{"formula": "PdAl₂", "sg": "Fm3̄m", "xc": "DFT (PBEsol)", "K0 [GPa]": 119}
{"formula": "ordered K₀.₅Li₀.₅BeBi", "sg": "P3̄m1", "xc": "PET-MAD-S 1.6 (machine-learned potential)", "K0 [GPa]": 32}
{"formula": "SrInAlGe2", "sg": "P3m1", "xc": "PET-OMAD-S (machine-learned potential)", "K0 [GPa]": 50}
{"formula": "Sc₂HfN₂", "sg": "Immm", "xc": "MACE-MPA-0 (machine-learned potential)", "K0 [GPa]": 152}
{"formula": "In3GaTe10", "sg": "Cm", "xc": "rVV10", "K0 [GPa]": 21}
{"formula": "BaAu₂SnTe₄", "sg": "I222", "xc": "MACE-MPA-0 (machine-learned potential)", "K0 [GPa]": 20}
{"formula": "TaNi", "sg": "P4/mmm", "xc": "DFT (PBEsol)", "K0 [GPa]": 225}
{"formula": "PdAuSn", "sg": "I4mm", "xc": "HSE06 hybrid DFT", "K0 [GPa]": 122}
{"formula": "TlNaCdSnS₄", "sg": "I4̄", "xc": "DFT (PBEsol)", "K0 [GPa]": 29}
{"formula": "MgTlO₆I", "sg": "P312", "xc": "DFT-LDA", "K0 [GPa]": 136}
{"formula": "ordered GeS₀.₂₅Se₀.₂₅Te₀.₅", "sg": "R3̄m", "xc": "DFT (PBEsol)", "K0 [GPa]": 62}
{"formula": "ZrCoNiSi₂", "sg": "I4̄m2", "xc": "PET-OMat-S (machine-learned potential)", "K0 [GPa]": 167}